Q: What does optB86b-vdW+U give for TiGe₃O₈ (space group #12) (at the lattice parameters of SnGe₃O₈)?
A: The me* is 0.31 m0.

Q: What does PBE give for ordered TlGaSe₁.₅Te₀.₂₅S₀.₂₅ (space group #38)?
A: The me* is 0.36 m0.

Q: What does PBE+D4 give for Al₃PAs₂ (space group #44) (at the lattice parameters of Ga₃PAs₂) (remark: doubtful)?
A: The me* is 0.32 m0.

Task: estimate the PBE result for Cs3RbPt2Cl12 (space group P-4m2) (+2.25% shear strain between [001] and [100]) (remark: doubtful).
Answer: me* 1.00 m0

Task: estimate the rev-vdW-DF2 result for h-BN (space group P63/mmc) (+0.8% uniaxial strain along [1-100]).
Answer: me* 0.52 m0

Q: What does r2SCAN give for Ag₃PS₃ (space group #161)?
A: The me* is 0.47 m0.

Task: estimate the PBEsol+D3 result for ordered GaP₀.₅As₀.₅ (space group #31) ((001)-plane biaxial strain: -2%) (remark: doubtful: the k-points may have missed a band edge, or a crossing of bands).
Answer: me* 0.08 m0

Q: What does LDA give for CdSnO₂ (space group #129)?
A: The me* is 0.45 m0.

Task: estimate the revPBE result for K₂SnI₆ (space group #128).
Answer: me* 0.57 m0

Task: estimate the LDA result for orthorhombic lanthanum tantalate ((001)-plane biaxial strain: +1%).
Answer: me* 1.06 m0

Q: What does r2SCAN give for NaZnCO3F (space group P-6m2) (at 6 GPa)?
A: The me* is 0.45 m0.

Q: What does LDA give for ordered Sc₀.₇₅In₀.₂₅N (space group #12) ((001)-plane biaxial strain: -2%)?
A: The me* is 0.42 m0.